{"formula": "CsBeVS₃", "sg": "Cmcm, No. 63", "xc": "HSE", "maximum local magnetic moment [μ_B]": 1.78, "net magnetization [T]": 0.00, "ferromagnetic stabilization energy relative to the lowest competing magnetic order [meV per magnetic atom]": -5}
{"formula": "Hf₃In₂Ga", "sg": "P1̄, No. 2", "xc": "r²SCAN", "net magnetization [μB per atom]": 0.00}